Compound & Space group & Case & Theory & Remark & Substitutional energy [eV] \\
\hline
monoclinic W$_4$S$_7$Te & Pm & substitutional Br impurity at the S site (BrS) (site 6 of 7), on 1 of 28 sublattice sites & PET-MAD-S 1.6+D3(BJ) (machine-learned potential) & - & 1.2 \\
VTaCSi & P-3m1 & O substituting for C (next to 6 V), 1 in 8 & HSE & - & -1.2 \\
diamond-cubic Ge & Fd-3m & S substituting for Ge, 1 in 54 & GGA-PBEsol & doubtful & 1.0 \\
cubic BaFeAl$_3$ & Pm-3m & substitutional Mn impurity at the Fe site (MnFe), on 1 of 7 sublattice sites & HSE & doubtful: it includes the strain energy of another functional's geometry & 0.7 \\
CsCl-type rhodium aluminide & - & substitutional Pb impurity at the Rh site (PbRh), on 1 of 16 sublattice sites & PET-OMat-S (machine-learned potential) & - & 5.6 \\
rhombohedral Zr$_3$TiSe$_8$ & R-3m & substitutional vanadium impurity at the Zr site, on 1 of 6 sublattice sites & r²SCAN & doubtful: it includes the strain energy of another functional's geometry & 2.6 \\
orthorhombic NbPt$_2$ & Immm & substitutional Cr impurity at the Nb site (CrNb), on 1 of 9 sublattice sites & r²SCAN & - & 1.4 \\
PbSnTe2 & Amm2 & Al substituting for Sn, 1 in 6 & r2SCAN+rVV10 & - & 0.4 \\